monoclinic C<sub>10</sub>H<sub>14</sub>O<sub>3</sub>S<sub>2</sub> (P2<sub>1</sub>, monoclinic)
functional: r2SCAN+rVV10
per-atom electron population of the occupied S(3p) states: 3.4
centroid of the occupied S 3p PDOS (E<sub>VBM</sub> = 0): -3.54 eV

triclinic C<sub>14</sub>H<sub>13</sub>BrN<sub>2</sub>O<sub>2</sub>S (P-1, triclinic)
functional: r2SCAN+rVV10
per-atom electron population of the occupied N(2p) states: 3.5
centroid of the occupied N 2p PDOS (E<sub>VBM</sub> = 0): -5.11 eV
per-atom electron population of the occupied S(3p) states: 1.5
centroid of the occupied S 3p PDOS (E<sub>VBM</sub> = 0): -7.64 eV
per-atom electron population of the occupied Br(4p) states: 5.0
centroid of the occupied Br 4p PDOS (E<sub>VBM</sub> = 0): -2.65 eV

orthorhombic LaNiN<sub>3</sub> (Cmmm, orthorhombic)
functional: r2SCAN
per-atom electron population of the occupied La(5d) states: 1.5
occupied La 5d band centre relative to E<sub>F</sub>: -3.03 eV
per-atom electron population of the occupied La(4f) states: 0.2
occupied La 4f band centre relative to E<sub>F</sub>: -2.11 eV
per-atom electron population of the occupied Ni(3d) states: 8.5
occupied Ni 3d band centre relative to E<sub>F</sub>: -2.42 eV

orthorhombic CrMn<sub>2</sub>Co<sub>3</sub> (Cmmm, orthorhombic)
functional: r2SCAN
per-atom electron population of the occupied Cr(3d) states: 5.2
occupied Cr 3d band centre relative to E<sub>F</sub>: -2.08 eV
per-atom electron population of the occupied Mn(3d) states: 5.7
occupied Mn 3d band centre relative to E<sub>F</sub>: -2.21 eV
per-atom electron population of the occupied Co(3d) states: 7.8
occupied Co 3d band centre relative to E<sub>F</sub>: -2.11 eV

CaCu5-type YCu<sub>5</sub> (P6/mmm, hexagonal)
functional: r2SCAN
per-atom electron population of the occupied Y(4d) states: 2.2
occupied Y 4d band centre relative to E<sub>F</sub>: -2.83 eV
per-atom electron population of the occupied Cu(3d) states: 9.7
occupied Cu 3d band centre relative to E<sub>F</sub>: -3.25 eV

orthorhombic PuRuSi (Pnma, orthorhombic)
functional: r2SCAN
per-atom electron population of the occupied Pu(6d) states: 2.6
occupied Pu 6d band centre relative to E<sub>F</sub>: -3.08 eV
per-atom electron population of the occupied Pu(5f) states: 5.3
occupied Pu 5f band centre relative to E<sub>F</sub>: -1.34 eV
per-atom electron population of the occupied Ru(4d) states: 7.3
occupied Ru 4d band centre relative to E<sub>F</sub>: -2.66 eV

quartz-type BAsO4 (P3121)
functional: r2SCAN
per-atom electron population of the occupied B(2p) states: 1.1
centroid of the occupied B 2p PDOS (E<sub>VBM</sub> = 0): -5.82 eV
per-atom electron population of the occupied As(4s) states: 0.6
centroid of the occupied As 4s PDOS (E<sub>VBM</sub> = 0): -9.75 eV
per-atom electron population of the occupied As(4p) states: 1.2
centroid of the occupied As 4p PDOS (E<sub>VBM</sub> = 0): -5.47 eV

monoclinic VMn<sub>3</sub>P<sub>4</sub> (Pm, monoclinic)
functional: r2SCAN
per-atom electron population of the occupied V(3d) states: 4.1
occupied V 3d band centre relative to E<sub>F</sub>: -2.29 eV
per-atom electron population of the occupied Mn(3d) states: 5.8
occupied Mn 3d band centre relative to E<sub>F</sub>: -2.86 eV
per-atom electron population of the occupied P(3p) states: 3.7
occupied P 3p band centre relative to E<sub>F</sub>: -4.38 eV